First-principles data

compound	space group	system	functional	remark	result
monoclinic IGZO	P2/m	complex formed by a H interstitial and a Zn vacancy, Ga and Zn ordered in rows, charge -1, atom: O with 1 H at 0.98 Å and 3 In at 2.22 to 2.23 Å, 1.0 Å from the defect	r2SCAN ΔSCF	such values missed their lab check	O 1s BE shift referenced to the same crystallographic site in the pristine host 1.40 eV; ΔEB(O 1s) relative to the perfect-crystal O site average 1.16 eV; initial-state O 1s binding-energy shift with respect to the corresponding site in the pristine crystal 0.71 eV; core-hole screening component of the oxygen 1s XPS chemical shift vs. the same crystallographic site in the defect-free crystal 0.69 eV
amorphous SiO2 with 4.1 OH groups/nm²	-	F atom (bonded to B; one of 2 alike) of intact adsorbed BF3, coverage 0.69 per nm²	r2SCAN on r2SCAN+rVV10 geometries	one small patch, and a learned potential made the glass; the surface is metastable, as it has a lower form; at best metastable, as a reacted form is lower	atoms-in-molecules (AIM) charge on F in the ground state -0.84 e; Bader charge on core-ionised F, counting the hole's positive charge 0.01 e; adsorbate's uptake of Bader electrons in response to core ionisation (overstates the charge transfer) 0.09; range of initial-state F 1s core-level shifts among like atoms (max − min) 0.13 eV